Simulation summary

Compound & Symmetry & Method & Result \\
\hline
SrNi6Cu6 & Immm & r2SCAN & σ_abs/V for a small spherical nanoparticle in water at λ = 400–700 nm 18 μm²/μm³; σ_abs/V for a small spherical nanoparticle in water at λ = 700–1350 nm 5.1 μm²/μm³ \\
AgBiSn & R-3m & r2SCAN+rVV10 & cell volume per atom 28.6 Å³ per atom \\
Au2NiSn2 & I41/amd & r2SCAN & Ni 3d orbital occupancy per atom 9.0; occupied Ni 3d band centre relative to EF -1.91 eV; Au 5d orbital occupancy per atom 9.7; occupied Au 5d band centre relative to EF -4.86 eV; Sn 5s orbital occupancy per atom 1.6; occupied Sn 5s band centre relative to EF -7.43 eV \\
Al2MgZn3 & C2/c & r2SCAN & energy width ΔE of the hyperbolic window 0.00 eV; absorptive part ε2 of the interband dielectric function averaged from 800 to 2500 nm 59 \\
Ni3Al2Si & Cmmm & r2SCAN & absorptive part ε2 of the interband dielectric function averaged from 800 to 2500 nm 19 \\
ScZr5 & Amm2 & r2SCAN & zz component of the Sc electric-field-gradient tensor in its principal axis system 1.66 ×10²¹ V/m²; EFG asymmetry (Sc) 0.90; unsigned quadrupole coupling constant (QCC) of Sc 8.81 MHz; highest pure quadrupole resonance frequency of scandium 1.73 MHz \\
KH4F5 & I41/a & r2SCAN & K 3p orbital occupancy per atom 6.0; occupied K 3p band center relative to the valence band maximum -7.98 eV; H 1s orbital occupancy per atom 0.3; occupied H 1s band center relative to the valence band maximum -4.37 eV; F 2p orbital occupancy per atom 5.6; occupied F 2p band center relative to the valence band maximum -1.04 eV \\
GaRu3Y2 & P63/mmc & r2SCAN & unscreened Drude ħω_p 3.50 eV; minimum Drude plasma frequency over polarization directions 3.20 eV; lowest plasmon energy 14.68 eV; plasmonic FOM (−Re ε/Im ε) at 633 nm 0.05; αs (opaque sample) 37 %; daylight transmittance of a 10 nm film 19 % \\